SrPdAg4 (space group No. 187) by MS-PBEl → DOS within ~0.2 eV of EF 0.279 states/eV per atom
Ga2AlIn2As5 (space group No. 160) by HSE06 → average electron effective mass 0.06 mₑ
KNa2P (space group No. 225) by LDA → min. optical phonon freq. at Γ (imag. as negative) 134.6 cm⁻¹
Cu3PS4 (space group No. 215) by LDA → DOS within ~0.2 eV of EF 0.163 states/eV per atom